hydroxylated α-cristobalite SiO2(101) with 4.9 single silanols per nm², reaction O-Mn(C5H5)* + H2O + H2O → O-Mn(OH)* + CpH + H2O (co-reactant's ligand exchange; following O-H* + MnCp2 → O-Mn(C5H5)* + CpH; the grafted Mn is bonded to one O and one OH of the surface), 1.63 nm² cell | ωB97M-V//r2SCAN+rVV10 (remark: not checked against measurements; the reference surface isn't in its lowest form; the reference surface relaxed to a lower form) | co-adsorption energy of the two molecules in the initial state, with negative values meaning binding -1.67 eV
β-Si3N4(0001) with 6.0 NH2 and 6.0 NH per nm², etch step (*N)2(*NH)SiF + HF(g) + HF(g) → (*N)(*NH)SiF2 + *NH + HF(g) (HF breaking the Si-N back bond (to *N), with a second HF as the proton's relay), 1.50 nm² cell | r2SCAN+rVV10 (remark: not checked against measurements; a proton is already shared or passed in the adsorbed state) | total co-adsorption energy of the two molecules in the initial state, negative for binding -1.72 eV
Ge(100)-(2×1), with one SH and one H on each dimer, and every SH on the same side of the row, etch step (*Ge)2(*GeH)Ge(SH) + HF(g) + H2O(g) → (*Ge)2(*GeH)GeF + H2O(g) + H2S(g) (HF replacing SH, with H2O as the proton's relay), at a site where one Ge atom starts bonded to S at 2.26, Ge at 2.45, Ge at 2.46, Ge at 2.50 Å, 1.28 nm² cell | HSE06-D3(BJ)//r2SCAN+rVV10 (remark: not checked against measurements) | total co-adsorption energy of the two molecules in the initial state, negative for binding -1.05 eV | ΔE_rxn (separated reactants → separated products) 0.41 eV | overall reaction energy at the most favorable site found, separated reactants to separated products 0.34 eV | ΔE_rxn (separated reactants → adsorbed products, before desorption) 0.02 eV | combined desorption energy of the two gas-phase products 0.39 eV